Simulation summary

| formula | theory | remark | result |
|---|---|---|---|
| amorphous Al50Mg26Si24 oxide | a learned potential | - | mass density (ρ) 2.730 g/cm^3; number density 81.24 atoms/nm³; mean cation co-ordination number 4.353 |
| glassy 66SnO2·34ZnO | r2SCAN with HSE06's shift | a learned potential made the glass | theoretical Eg (Tauc) 2.18 eV; n(633 nm) 2.076 |
| amorphous Si61B25Zr14 oxynitride with 27% N | r²SCAN | a learned potential made the glass | static dielectric constant 6.19 |
| amorphous Sb18Ge16P15Te51 | r2SCAN with HSE06's shift | a learned potential made the glass | n(1550 nm) 4.917 |
| glassy 69.5In2O3·18.6ZnO·11.9GeO2 | r²SCAN | a learned potential made the glass | static dielectric constant 15.7 |
| glassy 37.5HfO2·37.5SiO2·15Ta2O5·10Al2O3 | r2SCAN+rVV10 | a learned potential made the glass | mass density (ρ) 5.912 g/cm^3; modulus of elasticity 102 GPa; mean number of nearest neighbours around a cation 5.11; average bond length 1.908 Å; formation energy -3.22 eV atom⁻¹ |
| amorphous Ti57La31Al12 oxide | r²SCAN | a learned potential made the glass | static dielectric constant 24.1 |
| glassy Si0.65Ca0.35O0.436N0.809 | r2SCAN with HSE06's shift | a learned potential made the glass | theoretical Eg (Tauc) 4.70 eV; n(633 nm) 1.889 |
| glassy Ge7Sb55Se38 | r2SCAN+rVV10 | a learned potential made the glass | mass density (ρ) 5.518 g/cm^3; modulus of elasticity 24.7 GPa; average coordination number 2.78; average bond length 2.718 Å; formation energy -0.0492 eV atom⁻¹ |
| amorphous C31H29Si25N15 at 2.686 g/cm³ | r²SCAN | a learned potential made the glass | static dielectric constant 8.38 |
| glassy Ge16As6Te8.6Se69.4 | a learned potential | - | mass density (ρ) 4.187 g/cm^3; number density 30.79 atoms/nm³; average coordination number 2.387 |
| amorphous Si37Sr37Al26 oxide | r2SCAN with HSE06's shift | a learned potential made the glass | theoretical Eg (Tauc) 5.91 eV; n(633 nm) 1.621 |
| amorphous Al56Zr39Hf5 oxide | r2SCAN+rVV10 | a learned potential made the glass | mass density (ρ) 4.534 g/cm^3; modulus of elasticity 144 GPa; mean number of nearest neighbours around a cation 5.38; average bond length 1.975 Å; formation energy -3.42 eV atom⁻¹ |
| glassy 39.7Ta2O5·52.9TiO2·7.4Bi2O3 | r²SCAN | a learned potential made the glass | static dielectric constant 25.8 |
| glassy Ge9Sb16Se75 | r²SCAN | a learned potential made the glass | static dielectric constant 15.3 |
| glassy 39.9Al2O3·60.1SiO2 | a learned potential | - | mass density (ρ) 2.573 g/cm^3; number density 76.63 atoms/nm³; mean cation co-ordination number 4.201 |